amorphous HfO₂ bearing 6.7 fluorine atoms per square nanometer, reaction Ru(tmm)(CO)3 → Ru(tmm)(CO)2* + CO (Ru(tmm)(CO)3 = tricarbonyl(trimethylenemethane)ruthenium) at a full inhibitor layer of aniline (bound by aniline → aniline*; 3.3 per nm²), less one molecule per cell,, 1.19 nm² cell by rev-vdW-DF2//r2SCAN+rVV10 (remark: not checked against measurements; one patch of a glass that a learned potential made; the slab has a lower form) → transition-state energy relative to the separated reactants 1.32 eV, energy barrier with respect to the adsorbed state 1.96 eV, inhibitor-induced shift in transition-state energy (inhibited minus uninhibited surface, each at its best site) 0.42 eV, E(adsorbed products) − E(separated reactants) 1.08 eV, overall reaction energy, separated reactants to separated products 1.35 eV
TiN(100) (clean surface), reaction RuCpEt(CO)2 → Ru(C5H5)(CO)2* + Et* (RuCpEt(CO)2 = dicarbonyl(cyclopentadienyl)(ethyl)ruthenium) at a full inhibitor layer of aniline (bound by aniline → C6H6N* + ½ H2; 4.5 per nm²), 1.78 nm² cell by optB88-vdW//r2SCAN+rVV10 (remark: not checked against measurements; from a constrained structure, not a true saddle; the inhibitors move aside, over an unknown barrier) → transition-state energy relative to the separated reactants 3.86 eV, energy barrier with respect to the adsorbed state 4.46 eV, inhibitor-induced shift in transition-state energy (inhibited minus uninhibited surface, each at its best site) 4.15 eV
Cu2O(100) with 5.6 bridging OH per nm² (a model of copper's native oxide), reaction Ru(EtCp)2 → C14H17Ru* + H* (by C-H scission, and then H2O leaves to the gas; Ru(EtCp)2 = bis(ethylcyclopentadienyl)ruthenium) at a full inhibitor layer of 3-hexyne (bound by hexyne + H* → C6H11*; 2.8 per nm²), less one molecule per cell,, 1.43 nm² cell by HSE06-D3(BJ)//r2SCAN+rVV10 (remark: not checked against measurements) → transition-state energy relative to the separated reactants 0.37 eV, energy barrier with respect to the adsorbed state 1.57 eV, inhibitor-induced shift in transition-state energy (inhibited minus uninhibited surface, each at its best site) -0.08 eV, E(adsorbed products) − E(separated reactants) 0.28 eV, overall reaction energy, separated reactants to separated products 0.18 eV
clean ruthenium (0001) surface, reaction Hf(NMe2)4 → Hf(NMe2)3* + NMe2* (Hf(NMe2)4 = tetrakis(dimethylamido)hafnium) at a full inhibitor layer of 1-octanethiol (bound by OctSH → C8H17S* + ½ H2; 5.7 per nm²), less one molecule per cell,, 1.57 nm² cell by r2SCAN+rVV10 (remark: not checked against measurements; from a constrained structure, not a true saddle; the inhibitors move aside, over an unknown barrier; the reference layer relaxed to a lower form) → transition-state energy relative to the separated reactants 4.38 eV, energy barrier with respect to the adsorbed state 5.00 eV, inhibitor-induced shift in transition-state energy (inhibited minus uninhibited surface, each at its best site) 7.58 eV
bare NiAl(110), reaction [C4H9S]* + HfCl4 → Cl* + [C4H9S]HfCl3 at a full inhibitor layer of butanethiol (bound by BuSH → C4H9S* + ½ H2; 6.5 per nm²), less one molecule per cell,, 0.92 nm² cell by r2SCAN+rVV10 (remark: not checked against measurements; a structure isn't fully relaxed; the reference layer relaxed to a lower form; the top may be a constrained point on the way into the layer) → transition-state energy relative to the separated reactants 3.03 eV
clean tungsten (110) surface, reaction HfCp2Cl2 → C10H9Cl2Hf* + H* (by C-H scission; HfCp2Cl2 = dichlorobis(cyclopentadienyl)hafnium) at a full inhibitor layer of aniline (bound by aniline → C6H6N* + ½ H2; 2.7 per nm²), 1.48 nm² cell by rev-vdW-DF2//r2SCAN+rVV10 (remark: not checked against measurements) → transition-state energy relative to the separated reactants 0.98 eV, energy barrier with respect to the adsorbed state 1.77 eV, inhibitor-induced shift in transition-state energy (inhibited minus uninhibited surface, each at its best site) 2.85 eV, E(adsorbed products) − E(separated reactants) -0.10 eV
wurtzite CoO(0001) with 5.7 bridging OH per nm² (a model of cobalt's native oxide), reaction O-H* + Hf(NMe2)4 → O-Hf(NMe2)3* + HNMe2 (Hf(NMe2)4 = tetrakis(dimethylamido)hafnium) at a full inhibitor layer of ethanol (bound by EtOH + OH* → C2H5O* + H2O; 5.7 per nm²), less one molecule per cell,, 1.40 nm² cell by rev-vdW-DF2//r2SCAN+rVV10 (remark: not checked against measurements; this method nearly closes the oxide's gap) → transition-state energy relative to the separated reactants 1.17 eV, energy barrier with respect to the adsorbed state 1.73 eV, E(adsorbed products) − E(separated reactants) 0.23 eV, overall reaction energy, separated reactants to separated products 0.16 eV
amorphous MoO₃ with an OH density of 4.1 nm⁻², as a model of native Mo oxide, reaction Ru(EtCp)2 → C14H17Ru* + H* (by C-H scission; Ru(EtCp)2 = bis(ethylcyclopentadienyl)ruthenium) at a full inhibitor layer of acetic acid (bound by AcOH + OH* → C2H3O2* + H2O; 4.1 per nm²), 1.46 nm² cell by HSE06-D3(BJ)//r2SCAN+rVV10 (remark: not checked against measurements; a structure isn't fully relaxed; one patch of a glass that a learned potential made; other bonds change too; the reference layer relaxed to a lower form) → transition-state energy relative to the separated reactants -0.22 eV, inhibitor-induced shift in transition-state energy (inhibited minus uninhibited surface, each at its best site) -0.22 eV, E(adsorbed products) − E(separated reactants) -0.79 eV
amorphous SiO₂ with 4.1 OH per 100 Å² of surface, reaction [C8H17O3P]H* + HfCl4 → [C8H17O3P]HfCl3* + HCl at a full inhibitor layer of octylphosphonic acid (bound by OctPO3H2 + OH* → PC8H18O3* + H2O; 4.1 per nm²), less one molecule per cell,, 1.45 nm² cell by HSE06-D3(BJ)//r2SCAN+rVV10 (remark: not checked against measurements; a higher saddle may lie on the way; from a constrained structure, not a true saddle; one patch of a glass that a learned potential made; the products lie above the transition state; the reference layer relaxed to a lower form; the slab has a lower form) → transition-state energy relative to the separated reactants -0.25 eV
bare Cu(111), reaction Ru(tmm)(CO)3 → Ru(tmm)(CO)2* + CO* (Ru(tmm)(CO)3 = tricarbonyl(trimethylenemethane)ruthenium) at a full inhibitor layer of butyl(dimethylamino)dimethylsilane (bound by SiMe2(nBu)(NMe2) → SiC8H20N* + ½ H2; 1.3 per nm²), less one molecule per cell,, 1.48 nm² cell by optB88-vdW//r2SCAN+rVV10 (remark: not checked against measurements) → transition-state energy relative to the separated reactants -0.14 eV, energy barrier with respect to the adsorbed state 0.50 eV, inhibitor-induced shift in transition-state energy (inhibited minus uninhibited surface, each at its best site) -0.10 eV, E(adsorbed products) − E(separated reactants) -1.21 eV
amorphous Al2O3 with 7.2 OH per nm², reaction O-H* + Si3H8 → O-SiH(SiH3)2* + H2, 1.11 nm² cell by optB88-vdW//r2SCAN+rVV10 (remark: r2SCAN+rVV10 missed its lab check on barriers; a higher saddle may lie on the way; an unconfirmed saddle; one patch of a glass that a learned potential made; other bonds change too; the slab has a lower form) → transition-state energy relative to the separated reactants 0.29 eV
clean molybdenum (110) surface, reaction MoF6 → MoF4* + F* + F* at a full inhibitor layer of pyridine (bound by pyridine → C5H4N* + ½ H2; 4.6 per nm²), less one molecule per cell,, 1.54 nm² cell by r2SCAN+rVV10 (remark: not checked against measurements; an unconfirmed saddle; the inhibitors move aside, over an unknown barrier) → transition-state energy relative to the separated reactants -3.14 eV
clean rhodium (111) surface, reaction [C6H6N]* + Ru(tmm)(CO)3 → [C6H6N]Ru(tmm)(CO)2* + CO (Ru(tmm)(CO)3 = tricarbonyl(trimethylenemethane)ruthenium) at a full inhibitor layer of aniline (bound by aniline → C6H6N* + ½ H2; 3.0 per nm²), 0.99 nm² cell by optB88-vdW//r2SCAN+rVV10 (remark: not checked against measurements; an unconfirmed saddle; its electronic state is in doubt; r2SCAN+rVV10's magnetism here may be an artefact) → transition-state energy relative to the separated reactants 0.94 eV, energy barrier with respect to the adsorbed state 1.85 eV
unpassivated (111)-oriented CoSi₂ with a terminal Si-Co-Si trilayer, reaction [C6H5N]H* + Hf(NMe2)4 → [C6H5N]Hf(NMe2)3* + HNMe2 (Hf(NMe2)4 = tetrakis(dimethylamido)hafnium) at a full inhibitor layer of aniline (bound by aniline → C6H6N* + H*; 3.6 per nm²), 1.10 nm² cell by optB88-vdW//r2SCAN+rVV10 (remark: not checked against measurements; from a constrained structure, not a true saddle) → transition-state energy relative to the separated reactants 4.78 eV, energy barrier with respect to the adsorbed state 5.78 eV
hydroxylated m-ZrO₂(1̄11) at a bridging OH density of 4.5 per nm², functionalised by O-H* + MoOF₄ → O-MoOF₃* + HF, reaction MoOF3* + H2 → MoHF3(OH)*, 1.33 nm² cell by HSE06-D3(BJ)//r2SCAN+rVV10 (remark: not checked against measurements) → transition-state energy relative to the separated reactants 1.31 eV, E(adsorbed products) − E(separated reactants) 0.02 eV
β-Mo₂N-type W₂N(001), tetragonal, bare, reaction Ru(EtCp)2 → C14H17Ru* + H* (by C-H scission, with the H going to the surface's N; Ru(EtCp)2 = bis(ethylcyclopentadienyl)ruthenium), 1.46 nm² cell by optB88-vdW//r2SCAN+rVV10 (remark: r2SCAN+rVV10 missed its lab check on barriers; crowded by its periodic images; its electronic state is in doubt; the slab has a lower form) → transition-state energy relative to the separated reactants -1.68 eV
clean cobalt (0001) surface, reaction Hf(NMe2)4 → Hf(NMe2)3* + NMe2* (Hf(NMe2)4 = tetrakis(dimethylamido)hafnium) at a full inhibitor layer of butylphosphonic acid (bound by BuPO3H2 → PC4H10O3* + ½ H2; 5.4 per nm²), 1.47 nm² cell by optB88-vdW//r2SCAN+rVV10 (remark: not checked against measurements; a surface atom is drawn up, over an unknown barrier; the top may be a constrained point on the way into the layer) → transition-state energy relative to the separated reactants 4.22 eV
amorphous Si3N4 with 4.3 NH2 and 4.3 NH per nm², reaction N-H* + HfCp(NMe2)3 → N-Hf(C5H5)(NMe2)2* + HNMe2 (HfCp(NMe2)3 = (cyclopentadienyl)tris(dimethylamido)hafnium), 1.16 nm² cell by ωB97M-V//r2SCAN+rVV10 (remark: r2SCAN+rVV10 missed its lab check on barriers; its edge-sharing tetrahedra may be unusually reactive; one patch of a glass that a learned potential made; the slab has a lower form) → transition-state energy relative to the separated reactants -0.54 eV